Simulation summary

monoclinic ZrO2, Pt_i migration, path: the lowest for long-range travel along one line, charge +2; DFT (r2SCAN) (remark: a rival form or path lies close; not checked against measurements); E_m(ΔV/V_0 = -1.5%, hydrostatic strain) 3.819 eV; E_m(ΔV/V_0 = +1.5%, hydrostatic strain) 3.624 eV; migration energy at -2% biaxial strain in the (001) plane 3.670 eV; migration energy at +2% biaxial strain in the (001) plane 3.592 eV; migration energy at -1% strain under uniaxial stress along [100] 3.608 eV; migration energy at +1% strain under uniaxial stress along [100] 3.840 eV
MgO, Mg-vacancy-assisted migration of Mg-site Ca, path: the lowest for long-range travel, charge -2; DFT (r2SCAN) (remark: a rival form or path lies close; not checked against measurements); E_m(ΔV/V_0 = -1.5%, hydrostatic strain) 2.396 eV; E_m(ΔV/V_0 = +1.5%, hydrostatic strain) 2.304 eV; migration energy at -2% biaxial strain in the (001) plane for the most favorable orientation 2.269 eV; migration energy at +2% biaxial strain in the (001) plane for the most favorable orientation 2.053 eV; lowest migration barrier over all orientations with uniaxial stress along [110] giving -1% strain 2.301 eV; lowest migration barrier over all orientations with uniaxial stress along [110] giving +1% strain 2.161 eV